DFT results

| crystal | system | functional | remark | result |
|---|---|---|---|---|
| F⁻ cleavage of Si-C in SiF<sub>3</sub>-CH<sub>2</sub>F(aq), a cluster model of a low-κ film as made or after plasma | plus 3 explicit H2O, etchant conc. 1 M, proceeding associatively | PBE0-D3(BJ)/SMD//B3LYP-D4 | this method missed its lab check; the change with temperature is unreliable | log10 of the Eyring rate constant per bond (s⁻¹) at 80 °C and 1 M etchant -4.6 |
| Hf<sub>0.5</sub>Zr<sub>0.5</sub>O<sub>2</sub>(001) thin-film capacitor (polar Pca2_1 phase) with HfN(001) electrodes at zero bias (short circuit) | 8 cation planes thick, ordered alloy, rock-salt HfN strained to fit the film, abrupt single-domain model, polarization counted from cubic fluorite, at the interface that the polarization points away from | r2SCAN+rVV10 | not checked against measurements; the film became distorted at an interface; the film reconstructed here | density of atomic contacts across the interface between film-side Hf and electrode-side N 3.8 per nm²; minimum distance between Hf in the film and N in the electrode 2.65 angstrom; ⟨d⟩ of Hf(film)–N(electrode) contacts 2.71 angstrom; density of atomic contacts across the interface between film-side Zr and electrode-side Hf 11.4 per nm²; minimum distance between Zr in the film and Hf in the electrode 3.20 angstrom; ⟨d⟩ of Zr(film)–Hf(electrode) contacts 3.44 angstrom |